DFT results

isolated zirconium in 2-nm-thick HfO2 atop 1.6-nm-thick SiO2; r2SCAN (Freysoldt); binding energy 0.000 eV; log10 of the threshold drift in mV -0.627; log10 of the gate leakage in A/cm² -4.15; log10 of the telegraph noise in µV 1.88